Computed values

potassium copper sulfide KCu₂S₃ (P2₁/c, no. 14) by r2SCAN meta-GGA → calculated band gap 1.07 eV
beryllium aluminum tin arsenide Be₈AlSn₇As₁₆ (I4̄, no. 82) by r²SCANh → calculated band gap 0.00 eV
Sr₃B₂S₆ (C2/c, no. 15) by G0W0 with spin-orbit coupling → calculated band gap 4.20 eV
potassium lithium fluoride KLiF₂ (C2/c, no. 15) by DD-r²SCANH → calculated band gap 12.84 eV